According to DFT (r2SCAN), K2FeO3 in C2/c, #15 has a max. atomic moment of 2.87 Bohr magnetons, a saturation magnetic polarisation J_s of 0.00 T and an energy gain of the FM state over the most stable alternative spin configuration of -108 meV per magnetic atom.
At the r²SCAN+rVV10 level, CaMnNH in P4/nmm, #129 shows a max. atomic moment of 3.20 Bohr magnetons, a saturation magnetic polarisation J_s of 0.00 T and an energy gain of the FM state over the most stable alternative spin configuration of -638.1 meV per magnetic atom.
As measured, FeCl2 (CdCl2 type, R-3m) has an ordered moment of 4.5 μB (for Fe, extrapolated to 0 K). As measured, FeCl2 (phase not stated) has a saturation magnetisation of 0.758 T (single crystal, along c, 1.3 K, field-induced saturation of a metamagnet). At the r²SCAN+rVV10 level, FeCl2 in P-6m2, #187 shows a max. atomic moment of 3.56 Bohr magnetons, a saturation magnetic polarisation J_s of 0.00 T and an energy gain of the FM state over the most stable alternative spin configuration of -1.3 meV per magnetic atom.
At the DFT (r2SCAN) level, FePd3C in R-3m, #166 shows a max. atomic moment of 3.48 Bohr magnetons and an unsigned degree of spin polarisation at E_F of 29 %.
According to DFT (r2SCAN), LiMnAuGa in F-43m has a max. atomic moment of 4.09 Bohr magnetons, a saturation magnetic polarisation J_s of 0.79 T, an unsigned degree of spin polarisation at E_F of 13 % and an energy gain of the FM state over the most stable alternative spin configuration of 138 meV per magnetic atom.
According to DFT (r2SCAN), Co2PtO6 in P-31m, #162 has a max. atomic moment of 0.85 Bohr magnetons, a saturation magnetic polarisation J_s of 0.00 T and an energy gain of the FM state over the most stable alternative spin configuration of -84 meV per magnetic atom.
According to DFT (r2SCAN), MnNiRhGe in F-43m, #216 has a max. atomic moment of 3.80 Bohr magnetons, a saturation magnetic polarisation J_s of 1.09 T, an unsigned degree of spin polarisation at E_F of 53 % and an energy gain of the FM state over the most stable alternative spin configuration of 39 meV per magnetic atom.
According to DFT (r2SCAN), La2Cu2O5 in P4/mmm, #123 has a max. atomic moment of 0.68 Bohr magnetons, a saturation magnetic polarisation J_s of 0.00 T and an energy gain of the FM state over the most stable alternative spin configuration of -81 meV per magnetic atom.
At the DFT (r2SCAN) level, ScNi2B2 in I4/mmm, #139 (remark: the magnetic order is undecided) shows a max. atomic moment of 0.12 Bohr magnetons, a saturation magnetic polarisation J_s of 0.07 T, an unsigned degree of spin polarisation at E_F of 13 % and an energy gain of the FM state over the most stable alternative spin configuration of 1.2 meV per magnetic atom.
According to DFT (r2SCAN), Pb2NiTeO6 in C2/m, #12 has a max. atomic moment of 1.66 Bohr magnetons, a saturation magnetic polarisation J_s of 0.00 T and an energy gain of the FM state over the most stable alternative spin configuration of -28 meV per magnetic atom.
According to DFT (r2SCAN), Ba2NiTeO6 in R-3m, #166 has a max. atomic moment of 1.61 Bohr magnetons, a saturation magnetic polarisation J_s of 0.00 T and an energy gain of the FM state over the most stable alternative spin configuration of -22 meV per magnetic atom.
According to DFT (r2SCAN), Sr2Co2NiSi5 in P4mm (remark: the magnetic order is undecided) has a max. atomic moment of 0.75 Bohr magnetons, a saturation magnetic polarisation J_s of 0.00 T, an unsigned degree of spin polarisation at E_F of 0.0 % and an energy gain of the FM state over the most stable alternative spin configuration of -2 meV per magnetic atom.
According to r²SCAN+U, LiFe2Cl5 in I41/amd, #141 has a max. atomic moment of 3.62 Bohr magnetons, a saturation magnetic polarisation J_s of 0.00 T and an energy gain of the FM state over the most stable alternative spin configuration of -5 meV per magnetic atom.
At the DFT (r2SCAN) level, Gd2MgPb2 in P4/mbm, #127 shows a max. atomic moment of 7.22 Bohr magnetons, a saturation magnetic polarisation J_s of 0.00 T, an unsigned degree of spin polarisation at E_F of 0.0 % and an energy gain of the FM state over the most stable alternative spin configuration of -31 meV per magnetic atom.
According to DFT (r2SCAN), LaYCo6Ni4 in P6/mmm, #191 has a max. atomic moment of 1.86 Bohr magnetons, a saturation magnetic polarisation J_s of 0.78 T, an unsigned degree of spin polarisation at E_F of 71 % and an energy gain of the FM state over the most stable alternative spin configuration of 6 meV per magnetic atom.
At the DFT (r2SCAN) level, MnFe7N in I-4m2, #119 shows a max. atomic moment of 3.55 Bohr magnetons, a saturation magnetic polarisation J_s of 2.48 T, an unsigned degree of spin polarisation at E_F of 63 % and an energy gain of the FM state over the most stable alternative spin configuration of 57 meV per magnetic atom.
According to r²SCAN+rVV10, Cs5Lu3Cr2S10 in R-3m, #166 (remark: the magnetic order is undecided) has a max. atomic moment of 2.97 Bohr magnetons, a saturation magnetic polarisation J_s of 0.00 T and an energy gain of the FM state over the most stable alternative spin configuration of 0.0 meV per magnetic atom.
According to DFT (r2SCAN), EuYF5 in P4/nbm, #125 (remark: the magnetic order is undecided) has a max. atomic moment of 6.79 Bohr magnetons, a saturation magnetic polarisation J_s of 0.89 T and an energy gain of the FM state over the most stable alternative spin configuration of 0.0 meV per magnetic atom.
At the r²SCAN+rVV10 level, Gd6CoCl10 in P-1 shows a max. atomic moment of 7.03 Bohr magnetons and a saturation magnetic polarisation J_s of 0.00 T.
At the r²SCAN+U level, MnMoSCl3 in C2/c, #15 shows a max. atomic moment of 4.43 Bohr magnetons, a saturation magnetic polarisation J_s of 0.00 T and an energy gain of the FM state over the most stable alternative spin configuration of -188.8 meV per magnetic atom.
At the r²SCAN+U level, Ni5O4(AsO4)2 in C2, #5 shows a max. atomic moment of 1.68 Bohr magnetons, a saturation magnetic polarisation J_s of 0.12 T and an energy gain of the FM state over the most stable alternative spin configuration of -3 meV per magnetic atom.
According to hybrid DFT (HSE06), CsTcBr3 in Pm-3m has a max. atomic moment of 3.83 Bohr magnetons, a saturation magnetic polarisation J_s of 0.00 T and an energy gain of the FM state over the most stable alternative spin configuration of -217 meV per magnetic atom.
At the hybrid DFT (HSE06) level, KCu2O2 in Cmcm, #63 shows a max. atomic moment of 0.68 Bohr magnetons, a saturation magnetic polarisation J_s of 0.00 T and an energy gain of the FM state over the most stable alternative spin configuration of 0.0 meV per magnetic atom.
According to r²SCAN+U, Hg2NiWO6 in R3, #146 (remark: the magnetic order is undecided) has a max. atomic moment of 1.67 Bohr magnetons, a saturation magnetic polarisation J_s of 0.08 T and an energy gain of the FM state over the most stable alternative spin configuration of 1 meV per magnetic atom.